{"formula": "I3Br2Cl", "sg": "Cmcm, No. 63", "xc": "r2SCAN+rVV10", "magnetic moment per atom [μB per atom]": 0.00}
{"formula": "scheelite-type yttrium arsenate", "sg": "I41/a, No. 88", "xc": "r2SCAN", "magnetic moment per atom [μB per atom]": 0.00}
{"formula": "UHTe", "sg": "P4/nmm, No. 129", "xc": "r2SCAN", "magnetic moment per atom [μB per atom]": 1.00}
{"formula": "K2ZnPdF6", "sg": "P4/mmm, No. 123", "xc": "r2SCAN", "magnetic moment per atom [μB per atom]": 0.00}